Computed values

formula  system  method  remark  Mo 3d5/2 binding energy (referenced to the Fermi level, calibrated to one measured line) [eV]  XPS chemical shift of Mo 3d5/2 from the substrate component [eV]  initial-state term of ΔE$_{B}$(Mo 3d5/2) relative to the substrate line [eV]  relaxation contribution to the Mo 3d5/2 chemical shift with respect to the substrate peak [eV]
pristine molybdenum (110) substrate  surface Mo atom (bonded to 10 Mo, and to O, Cl and Mo of the adsorbate; 0.2 Å above the adsorbate-free surface's top heavy atom) beside reacted MoO2Cl2 (split into ClMo (on Mo), 2 × O (on Mo) and Cl (on Mo)), coverage 0.89 per nm²  r²SCAN ΔSCF on r²SCAN+rVV10 geometries  its lab check passed, but had no case like this; other products may be lower  227.96  0.06  0.17  -0.11